Calculated properties

Q: What does r²SCAN give for Na2AgBiO4 in P2/c?
A: The volume per atom is 13.5 A^3/atom.